Computed values

Compound; System; Theory; Shortest gadolinium bond at the most stable domain-wall position [Å]; QB(Gd), lowest-energy site at the wall [e]; Minimum bond length at Gd in the domain where the defect is lowest in energy [Å]; Bader partial charge of the gadolinium atom in its preferred domain [e]
Gd-for-Al substitution at the (10-10) 180° domain wall of wurtzite-structure AlN; inversion domain boundary of zigzag IDB* type, charge state 0, wall area per defect 93 Å²; r2SCAN+rVV10; 2.17; 1.86; 2.17; 1.86